At the r²SCAN level, protactinium tetrabromide in I4_1/amd, #141 shows a lowest optical phonon frequency at Γ (imaginary shown as negative) of 14.60 cm^-1. According to GFN1-xTB (tight binding), ordered CGe1.5Si3.5 in Cm, #8 has a lowest optical phonon frequency at Γ (imaginary shown as negative) of -707.4 cm^-1. At the GFN1-xTB (tight binding) level, 2H-tungsten diselenide in P6_3/mmc, #194 (-1.2% uniaxial strain along [0001]) shows a lowest optical phonon frequency at Γ (imaginary shown as negative) of 26.36 cm^-1. According to PET-OMAD-S (machine-learned potential), Sn2CGe in P-4m2 has a lowest optical phonon frequency at Γ (imaginary shown as negative) of 80.87 cm^-1. At the PBE level, TiO2 in Pbcn (on the lattice of SnO2) shows a lowest optical phonon frequency at Γ (imaginary shown as negative) of -203.7 cm^-1, an average electronic part of the relative permittivity of 7.070 and a mean long-wavelength refractive index of 2.659. In the lab, unstrained TiO2 (anatase, I41/amd) shows a refractive index of 2.56 (single crystal, at 589 nm, natural mineral). In the lab, unstrained TiO2 (rutile, P42/mnm) shows an electronic permittivity of 7. At the PET-MAD-S 1.6 (machine-learned potential) level, ordered Sn0.5Ge0.25Si0.25 in P-4m2, #115 shows a lowest optical phonon frequency at Γ (imaginary shown as negative) of 54.40 cm^-1. At the PBE level, Pt5InAl in P4/mmm, #123 shows a lowest optical phonon frequency at Γ (imaginary shown as negative) of 58.15 cm^-1. At the vdW-DF-cx level, a free-standing 2D crystal of titanium diselenide (-1.5% biaxial strain in its plane) shows a lowest optical phonon frequency at Γ (imaginary shown as negative) of 118.5 cm^-1. At the MACE-MPA-0+D3(BJ) (machine-learned potential) level, InGa3TeSe3 in P3m1 (+1.2% shear strain between [1-100] and [11-20]) shows a lowest optical phonon frequency at Γ (imaginary shown as negative) of 20.94 cm^-1. According to RPBE, MgZnF4 in Cmmm has a lowest optical phonon frequency at Γ (imaginary shown as negative) of 70.50 cm^-1. At the EAM (force field) level, WMoNi3Al7 in P312, #149 (remark: doubtful: it relaxed to a cell whose proportions differ from the given one's by over 8%) shows a lowest optical phonon frequency at Γ (imaginary shown as negative) of 54.24 cm^-1. According to r²SCAN+rVV10, antimony tritelluride in R-3m, #166 (at 3 GPa) has a lowest optical phonon frequency at Γ (imaginary shown as negative) of 54.40 cm^-1. According to MEAM (force field), silicon carbide in R-3m, #166 (-0.8% uniaxial strain along [11-20]) has a lowest optical phonon frequency at Γ (imaginary shown as negative) of 330.2 cm^-1. At the LDA level, SnCdSeTe in P4/mmm shows a lowest optical phonon frequency at Γ (imaginary shown as negative) of -37.27 cm^-1. According to PET-MAD-S 1.6 (machine-learned potential), B2 AlNi in Pm-3m, #221 (+4.5% biaxial strain in the (111) plane) has a lowest optical phonon frequency at Γ (imaginary shown as negative) of 239.0 cm^-1. According to PBEsol, hcp Cd in P63/mmc (+0.75% uniaxial strain along [11-20]) has a lowest optical phonon frequency at Γ (imaginary shown as negative) of 41.11 cm^-1.